Simulation summary

With DFT (PBEsol), we obtain for La2Rh3Al (space group #166) a DOS within ~0.4 eV of EF of 0.450 states/eV per atom.